First-principles data

bare, distorted (100) surface of cubic TaN, surface Ta atom (bonded to 5 N, and to N of the adsorbate; 0.1 Å below the adsorbate-free surface's top heavy atom) beside intact adsorbed N2O, areal coverage of 0.65 per square nanometer
functional: PBEsol ΔSCF on r²SCAN+rVV10 geometries
remark: its lab check passed, but had no case like this; the thin slab distorts; the surface is metastable, as it has a lower form; the slab is probably too thin, so it may be 0.4 eV off; its calibration, in a metal, may not carry over; at best metastable, as a reacted form is lower
Ta 4f7/2 XPS peak position on a Fermi-referenced binding-energy scale calibrated with one measured line: 24.07 eV

wurtzite-type Al0.75Sc0.25N with lanthanum substituted on 16.7% of the cation sites, (0001) epitaxial film, +2% biaxial strain, alloy modeled by one Al28Sc12La8N48 SQS
functional: r²SCAN+rVV10
remark: this method missed its lab check
high-frequency dielectric constant perpendicular to the c axis: 5.70
ε_∞,∥: 5.81

Si40O40N18C10H14 model of amorphous SiOCN with 11 at.% hydrogen, one NH3 molecule, solute at rest in its lowest-energy site in one amorphous cell, centred 2.18 Å from the nearest atom of the solute-free host, minimum solute–host separation r(N–H) = 2.12 Å
functional: r²SCAN+rVV10
remark: the glass is a bond-switching model
net molecular charge (Bader): 0.03 e
max. bond length (molecule): 1.022 Å
max. glass-atom displacement: 0.68 Å
E_strain (glass): 0.11 eV

Al/Sc-terminated Al3Sc(111) with adsorbed Sc(C2H5)I2
functional: rev-vdW-DF2
minimum adsorbate–surface Sc–Al distance: 2.80 Å
shortest Sc(adsorbate)–Sc(surface) bond length: 3.46 Å
minimum adsorbate–surface C–Sc distance: 2.53 Å
minimum adsorbate–surface H–Sc distance: 2.25 Å
minimum adsorbate–surface I–Sc distance: 2.93 Å
r_max(Sc–C), adsorbate-internal bonds: 2.69 Å

amorphous indium gallium oxide (In:Ga = 3:1 in atomic ratio) with interstitial oxygen, E_F = E_c, μ = ½E(O2), O_a–O_b peroxo species when q = 0, r(O_a–Ga) = 2.07 Å, r(O_a–In) = 2.25, 2.61 Å, r(O_b–In) = 2.05, 2.19 Å
functional: HISS
remark: a learned potential made the glass; not checked against measurements, and a related check on crystals missed; one site in one model
E_form, charge state 0: 0.93 eV
E_form, charge state -2: -1.09 eV

amorphous Ga2O3 (a-Ga2O3), Ga atom (neighbours O at 1.80, 1.89, 1.90 and 1.91 Å; nearest metal Ga at 2.89 Å; 2.92 Å from the defect) at interstitial H (charge 0; as unbonded H; nearest metals Ga at 2.6 Å, Ga at 2.9 Å, Ga at 2.9 Å, Ga at 2.9 Å and Ga at 3.0 Å)
functional: r2SCAN meta-GGA
remark: a learned potential made the glass; the structure isn't a minimum in HSE06; this method's Ga and In couplings were 30 to 70% too small in two measured radicals; the isotropic part lacks core polarization; this form is never the stable one in HSE06
isotropic average Tr(A)/3 of the ⁶⁹Ga hyperfine tensor: -16.1 MHz
smallest-magnitude principal value of the ⁶⁹Ga hyperfine tensor: -15.4 MHz
principal value of A(⁶⁹Ga) with the second-largest magnitude: -16.2 MHz
largest-magnitude ⁶⁹Ga A-tensor principal component: -16.6 MHz

electron-induced loss of a singly charged iodine cation from gas-phase InBr2I leaving neutral InBr2 and 2 free electrons
functional: ωB97M-V//ωB97X-D3(BJ)
remark: not checked against measurements
thermodynamic energy threshold E_thr at 0 K: 12.85 eV

HfZrO4 in Pc, N on O's site next to Ta on Hf's site, polar orthorhombic phase, Hf and Zr in alternate (001) planes, charge 0, at a 4-fold site of O, C1 symmetry, local vibrational mode: the only one
functional: HSE06 at r²SCAN's lattice
remark: its lab check passed, but had no case like this; may lie within the host's longitudinal optical band
harmonic frequency ω: 806 1/cm

electron-induced loss of a singly charged chlorine cation from gas-phase SiCl(OH) leaving neutral Si(OH) and 2 free electrons
functional: ωB97M-V//ωB97X-D3(BJ)
remark: not checked against measurements
thermodynamic energy threshold E_thr at 0 K: 17.73 eV

clean Si0.25Ge0.75(001)-2×1, strained to the lattice of Si (−3.0%), reaction PH3(g) → PH2* + H* (dissociative adsorption) at the two atoms of one dimer (bare Si and bare Si), 2.36 nm² cell
functional: r²SCAN+rVV10
remark: this method missed its lab check on barriers; one random arrangement of the alloy
activation barrier from the adsorbed state: 0.72 eV
ΔE_TS with reactants at infinite separation as reference: -0.50 eV
reverse activation energy: 1.81 eV

isolated system of two neutral yttrium atoms, lowest-energy electronic state found
functional: scalar-relativistic r²SCAN
highest occupied molecular orbital energy at a separation of 0.3 Å: -4.38 eV
highest occupied molecular orbital energy at a separation of 0.35 Å: -4.39 eV
highest occupied molecular orbital energy at a separation of 0.4 Å: -4.64 eV
highest occupied molecular orbital energy at a separation of 0.45 Å: -5.47 eV
highest occupied molecular orbital energy at a separation of 0.5 Å: -4.53 eV
highest occupied molecular orbital energy at a separation of 0.6 Å: -4.51 eV

polar orthorhombic Hf0.5Zr0.5O2 doped with 6.25% Sc (cation-site basis) with both compensating (1.56%) and uncompensated (1.56%) vacancies on the O sites, fully relaxed, one Hf15Zr15Sc2O62 SQS, uniform shift-across (SA) switching path through Pbcm, O passing through the cation planes
functional: HSE06 on r²SCAN+rVV10 geometries
theoretical energy gap (at the transition state): 1.8 eV

4H-SiC(0001) with a monolayer of H (one on each outermost Si atom), etch step (*C)3SiH + O(g) → (*C)3Si• + OH(g) (O• taking H), simulation cell of 0.98 nm²
functional: RPBE//r²SCAN+rVV10
remark: r2SCAN+rVV10 missed its lab check on barriers; no saddle was found; on the hexagonally stacked one of this polytype's two terraces; other bonds change too; semilocal DFT tends to lower or remove radicals' barriers
effective barrier (largest energy rise from an earlier to a later state along the pathway, including desorption): 1.47 eV

F on O's site in amorphous Ga-Zn oxide (Ga:Zn = 1:5), at an O site originally bonded to Ga at 1.84 Å, Zn at 1.96 Å, Zn at 2.06 Å, Zn at 2.15 Å
functional: HSE06 hybrid DFT
remark: a learned potential made the glass; not checked against measurements; one site in one model
reaction energy for filling the oxygen vacancy with ½F2 (charge state 0 → +1, Fermi level at the CBM, negative if favorable): -3.81 eV
reaction energy for filling the oxygen vacancy with ½F2 (charge state +2 → +1, Fermi level at the CBM, negative if favorable): -5.51 eV

gaseous Ir(CO)(CNMe), name: carbonyl(methyl isocyanide)iridium
functional: ωB97M-V//ωB97X-D3(BJ)
remark: not checked against measurements; a ground state's spin is unsure; the ion may have a lower form
adiabatic ionization energy: 7.51 eV

gas-phase bond fission of ZrH2F yielding ZrHF + H
functional: CCSD(T)//ωB97X-D3(BJ)
remark: not checked against measurements
BDE at 0 K: 3.20 eV